DFT results

Mn3Ir4Ga (space group Pmmm), -0.8% biaxial strain in the (001) plane by r2SCAN meta-GGA => calculated band gap 0.00 eV
ScPt5As (space group P4/mmm) by HISS => calculated band gap 0.00 eV
In2Al3NP4 (space group R3m) by B1WC => calculated band gap 0.58 eV
HfSnS4 (space group C2/m), -1.5% biaxial strain in the (100) plane by HSE06+D3 => calculated band gap 1.11 eV
Mn2Pt3Ni3 (space group Cm) by r2SCAN meta-GGA (remark: not the ground state) => calculated band gap 0.00 eV
PtPdGeSi (space group Pm), +1% uniaxial strain along [001] by rSCAN => calculated band gap 0.00 eV
C12H12N2Te2 (space group P-1), +2.4% uniaxial strain along [001], other dimensions held by rVV10 => calculated band gap 1.11 eV
Xe (space group Im-3m), at 1.5 GPa by r2SCAN+rVV10 => calculated band gap 6.98 eV [observed: Xe (solid): band gap = 9.3 eV (solid, at zero pressure)]
TiWMoCo (space group Imm2), -0.5% uniaxial strain along [010] by DFT (PBEsol) => calculated band gap 0.00 eV
Sc5Ag4Al (space group P4/mmm) by HSEsol => calculated band gap 0.00 eV
AgNaZnSiTe4 (space group I-4) by SCAN+rVV10 => calculated band gap 0.67 eV
NiCu8In5 (space group Amm2) by SOGGA => calculated band gap 0.00 eV
Ni2Ge (space group P4/nmm), -1% biaxial strain in the (001) plane by DFT (PBEsol) => calculated band gap 0.00 eV
SnSeO5 (space group C2/c), at 3 GPa by PBEsol+D3(BJ) => calculated band gap 2.09 eV
Nb4W2RhCu (space group R-3m) by HISS => calculated band gap 0.00 eV
C8O4S2 (space group Pca21) by HSE06+D3(BJ) => calculated band gap 2.28 eV
CaNbO2 (space group R-3m) by PBEsol+SOC => calculated band gap 0.00 eV
C34H24Te2 (space group C2/c) by HSE06+D3(BJ) => calculated band gap 0.98 eV
Cd2Zn3S3Te2 (space group R3m), on the lattice of Mg2Zn3S3Te2 by HSE06 hybrid DFT => calculated band gap 1.37 eV
C10H10Cl4N2Pt (space group C2/m), at 3 GPa by HSE06+D3(BJ) => calculated band gap 2.14 eV
TiPt3S3Te4Se (space group Cm) by PBEsol+DMFT => calculated band gap 0.00 eV
Ti2MnIr2PdAl2 (space group P-4m2), +0.8% biaxial strain in the (001) plane by DFT (PBEsol) => calculated band gap 0.00 eV
Ca4AgSnN2 (space group Amm2) by DFT-LDA => calculated band gap 0.00 eV
Mg5TeSe4 (space group Immm), -1% biaxial strain in the (100) plane by B3PW91 => calculated band gap 2.19 eV
AgFeSnSe4 (space group Imma), +1% biaxial strain in the (001) plane by HSE06 hybrid DFT (remark: doubtful) => calculated band gap 0.33 eV
Lu2TeS (space group R-3m) by LAK => calculated band gap 0.00 eV
α-tetrathiafulvalene (C6H4S4) (space group P21/c), at 0.5 GPa by HSE06+D3(BJ) => calculated band gap 2.11 eV
HfZrS3 (space group C2/m), +2.4% uniaxial strain along [100] by r2SCAN meta-GGA => calculated band gap 0.00 eV
MgSn3S2Se2 (space group R-3m) by r2SCAN+rVV10 => calculated band gap 0.00 eV
BaTa3O8 (space group C2/m) by DFT (PBEsol) => calculated band gap 0.00 eV
In3Ag2Co2Sb3 (space group P3m1), -3.6% uniaxial strain along [1-100], other dimensions held by DFT (PBEsol) => calculated band gap 0.00 eV
V5RuSi2 (space group P-4m2) by DFT-LDA => calculated band gap 0.00 eV